Computed values

Task: estimate the PBEsol result for Au_Ag (next to 9 Ag and 3 Cu) in intermetallic Ag2Cu5Al5 (P3m1, #156) (substitution level 1/8).
Answer: substitution energy -0.26 eV

Q: What does r2SCAN give for Ge_In in sodium silver indium telluride NaAgIn2Te4 (I-42m, #121) (substitution level 1/8)?
A: The substitution energy is 1.58 eV.

Q: What does LDA give for Ti substituting for Ca in Ca2MgCu4Si3 (C222) (1 in 6) (remark: doubtful: it includes the strain energy of another functional's geometry)?
A: The substitution energy is 1.09 eV.

Q: What does r²SCAN+rVV10 give for S substituting for O (site 2 of 4) in ScCu4In3O8 (P2/m) (1 in 16) (remark: doubtful: it includes the strain energy of another functional's geometry)?
A: The substitution energy is 2.71 eV.

Task: estimate the PBEsol result for Hf substituting for Zr in ZrTiMo2Si4 (Pmm2) (1 in 4).
Answer: substitution energy 0.00 eV

Task: estimate the HSE06 result for Si_In (site 1 of 2) in InSb-IV (Cmcm, #63) (substitution level 1/12) (remark: doubtful).
Answer: substitution energy 1.24 eV

Q: What does PBEsol+D3 give for As substituting for Te (next to 1 Au and 2 Sb) in BaAuSbTe3 (P21/m) (1 in 12) (remark: doubtful: it includes the strain energy of another functional's geometry)?
A: The substitution energy is 0.96 eV.

Task: estimate the r2SCAN result for Fe_Cu in stannite Cu2ZnGeS4 (I-42m, #121) (substitution level 1/10).
Answer: substitution energy 0.56 eV